DFT results

* ordered Ca2Sb0.5As0.5 (space group I4mm, No. 107): PBE+D3 formation energy from the elements -0.95 eV/atom
* CuSbPCl (space group P3m1, No. 156): MACE-MPA-0+D3(BJ) (machine-learned potential) lowest Γ-point phonon frequency excluding acoustic modes (imaginary reported as negative) 44.97 cm⁻¹
* KCrP2O7 (space group C2): HSE06 hybrid DFT maximum local spin moment 2.877 μB
* Ge3Br2I4 (space group P-3m1): rev-vdW-DF2 volume 33.7 Å³/atom
* NbZrN2 (space group P-6m2, No. 187), +0.5% isotropic strain within the (0001) plane: GGA-PBEsol (remark: without LO-TO splitting) maximum zone-center phonon frequency (no LO-TO splitting) 647 cm⁻¹
* GaP (space group P63/mmc), at 1.5 GPa: DFT-LDA density of states N(E) averaged over approximately EF ± 0.2 eV 0.178 states/eV per atom, average Fermi velocity 3.166 10⁵ m/s
* SnSeTe, free-standing 2D crystal, cell parameters taken from MoSeTe: PET-OMat-S (machine-learned potential) lowest Γ-point phonon frequency excluding acoustic modes (imaginary reported as negative) 18.86 cm⁻¹
* ordered Mg0.125Cd0.25Zn0.625S (space group P3m1, No. 156): GGA-PBEsol hole effective mass (harmonic mean over directions) 0.531 m_0
* HfTiS6, sheet, -1% biaxial strain in its plane: PET-MAD-S 1.6 (machine-learned potential) E(ε) − E(0) 1.752 meV per atom, average in-plane stress (tensile positive) -1.283 N/m
* Ni5Pd2IrSi8 (space group Pm, No. 6): GGA-PBE lattice constant a 5.323 Å, lattice parameter b 3.402 Å, cell length c 11.73 Å, mass per unit volume 7.218 g/cc, mean NN distance 2.335 Å, angle β between the conventional lattice vectors a and c 90.28 degrees
* ordered Ge0.5Si0.5O2 (space group P2_1, No. 4), ε_biax = -3.6% in the (100) plane, all other strains zero: GGA-PBE average electron effective mass 0.56 m_0
* ζ-Zn13Fe, +1% isotropic strain within the (001) plane: GGA-PBE total magnetic moment per atom 0.05 Bohr magnetons per atom